First-principles data

We ran r2SCAN+rVV10 on a single W adatom on the Al_0.75Ru_0.25 top layer of Al(111) (remark: this method missed its lab check on metal adatoms; probably depends on the cell's size; functionals disagree on its spin; the added element's arrangement is assumed; one such structure, met by chance) and found that its free-atom-referenced adsorption energy once the atom has entered or restructured the surface is -7.278 eV.

When a lone Ta atom adsorbed on Cu(100) with both in-plane lattice constants expanded by 3% is calculated with r2SCAN+rVV10 (remark: this method missed its lab check on metal adatoms; functionals disagree on its spin; one such structure, met by chance), the free-atom-referenced adsorption energy once the atom has entered or restructured the surface is -6.180 eV.